First-principles data

We ran rev-vdW-DF2 on SrCp2 adsorbed on bare Cu(111) (molecularly adsorbed at 1.14 per nm²) (remark: the same calculation in r2SCAN+rVV10 missed its lab check) and found that its adsorption energy (negative if bound) is -1.13 eV.